Computed values

polar orthorhombic (Pca21) ZrO2 with La on 6.25% of the cation sites and compensating vacancies on 1.56% of the O sites (stress-free, one quasi-random Zr30La2O63 cell, uniform polarization reversal through the tetragonal structure) was studied in DFT-PBEsol (remark: the same calculation in r2SCAN+rVV10 missed its lab check; real films switch at far lower fields), where its intrinsic E<sub>c</sub> from the steepest slope of the path (forward) equals 8.1 MV/cm and its intrinsic switching field from the maximum slope of the energy path, backward equals 3.7 MV/cm.